[RPBE on rescaled r²SCAN geometries] trinickel aluminide [#221], Br bound to the Al vacancy, bromine absorbed from gaseous Br2 at a site bordered by 12 Ni, counting the cost of creating the vacancy by moving one Al to its elemental phase (remark: not checked against measurements; run without spin, though r2SCAN would give the crystal moments): solution energy E_sol excluding zero-point energy = 4.27 eV, energy of solution corrected for zero-point vibrations using r2SCAN frequencies = 4.28 eV